First-principles data

[r2SCAN+rVV10] bare bixbyite In2O3(111), Cl atom (in ClF; bonded to F, and to O of the surface) of reacted ClF3 (split into ClF2 (on In and O) and F (on In)), coverage 0.56 per nm² (remark: other products may be lower): bond length Cl-F = 1.69 Å, bond length Cl-O (to the surface) = 1.54 Å, height above the adsorbate-free surface's top heavy atom = 1.8 Å